BEEF-vdW run on tetragonal BaCaLaNbO6 (I-4, No. 82) finished: highest phonon frequency at q = 0 for the cell used in the calculation = 733.2 cm-1
r²SCAN run on diamond (carbon) finished: highest phonon frequency at q = 0 for the cell used in the calculation = 1324 cm-1
HISS run on triclinic ordered Mo0.75W0.25O3 (P1, No. 1) finished: highest phonon frequency at q = 0 for the cell used in the calculation = 1126 cm-1, ΔE_mix vs. P21/c WO3 and P21/c MoO3 = 3.684 meV atom⁻¹
rVV10 run on monoclinic Cd2SbAsBr2 (Pm, No. 6) finished: highest phonon frequency at q = 0 for the cell used in the calculation = 217.2 cm-1
HSE run on cubic CsNbF3 (Pm-3m, No. 221) (remark: doubtful: the cells may be in different spin or electronic states, so their differences needn't come from the stated change) finished: highest phonon frequency at q = 0 for the cell used in the calculation = 412.5 cm-1
MACE-MPA-0 (machine-learned potential) run on monoclinic Y3AlIn2O9 (Cc, No. 9) finished: highest phonon frequency at q = 0 for the cell used in the calculation = 646.8 cm-1, ΔE_mix vs. P63cm YInO3 and P63cm YAlO3 = -3.072 meV atom⁻¹
HSE run on LiCuGa2SeS3 (P1) finished: highest phonon frequency at q = 0 for the cell used in the calculation = 389.7 cm-1, ΔE_mix vs. I-4 LiCuGa2Se4 and I-4 LiCuGa2S4 = 4.293 meV atom⁻¹
MACE-MPA-0+D3(BJ) (machine-learned potential) run on orthorhombic PbAsO2I (Cmcm, No. 63) finished: highest phonon frequency at q = 0 for the cell used in the calculation = 625.0 cm-1